{"compound": "SrInGeH", "space_group": "P3m1, no. 156", "method": "SevenNet-0 (machine-learned potential)", "bulk modulus [GPa]": 28}
{"compound": "Li7O2Cl3", "space_group": "I4/mmm", "system": "at 3 GPa", "method": "HSE06 hybrid DFT", "calculated smallest direct gap [eV]": 6.872}
{"compound": "TaAu5", "space_group": "C2/m, no. 12", "method": "rev-vdW-DF2", "density of states within about 0.2 eV of the Fermi level [states/eV per atom]": 0.453}
{"compound": "ZrTiPd", "space_group": "P4/nmm", "method": "r2SCAN meta-GGA", "formation energy [eV per atom]": -0.46}
{"compound": "NbV3Ni2", "space_group": "Fmm2, no. 42", "system": "lattice fixed to that of Ta3NbNi2", "method": "r2SCAN meta-GGA", "calculated band gap [eV]": 0.00}
{"compound": "ScTiIn", "space_group": "Cmcm, no. 63", "method": "HSE06 hybrid DFT", "density of states within about 0.4 eV of the Fermi level [states/eV per atom]": 0.358, "spin polarisation near the Fermi level [%]": 45.06, "largest spin moment on one atom [μB]": 1.660}
{"compound": "LaCuS2", "space_group": "Pmma, no. 51", "method": "HSE06 hybrid DFT", "formation energy [eV per atom]": -1.54}
{"compound": "InAsO4", "space_group": "Cmcm, no. 63", "method": "HSE06 hybrid DFT", "volume [Å³ per atom]": 13.3}
{"compound": "HfScAu8Zn2", "space_group": "P-1, no. 2", "method": "vdW-DF-cx", "density of states within about 0.4 eV of the Fermi level [states/eV per atom]": 0.347}
{"compound": "Ag2AlBS4", "space_group": "I-4, no. 82", "system": "(001) plane strained biaxially by -1.5%", "method": "r2SCAN meta-GGA", "volume [Å³ per atom]": 18.5}
{"compound": "Li2InAlSe4", "space_group": "I-4, no. 82", "method": "HSE06 hybrid DFT", "calculated band gap [eV]": 3.21}
{"compound": "ScAg2GaS4", "space_group": "I-4", "method": "r2SCAN+D3(BJ)-ATM", "electron effective mass [electron masses]": 0.92}